Computed values

Q: What does HSE06 (relaxed in HSE06) + transition-state theory with r2SCAN prefactors give for interstitial H in amorphous In-Zn oxide (In:Zn = 2:1) (168-atom sample no. 3) (remark: a learned potential made the glass; the activation energy is too high, to judge by measurements)?
A: The log10 of the diffusivity's Arrhenius prefactor in cm²/s (charge +1, 100 to 400 °C) is -1.7.